Calculated properties

compound, space group, system, functional, remark, cell volume per atom [Å³ per atom]
Ba6CoNi2Ge3, Cm, -, HSEsol, doubtful, 36.2
HgMg3STe3, "P3m1, trigonal", -, HSE12, -, 31.0
Nb3Mo3SnGe, "R3, rhombohedral", -, DFT-PBEsol, -, 16.4
Sr2ZnO3, Pnma, +1% biaxial strain in the (100) plane, DFT-r2SCAN, -, 14.8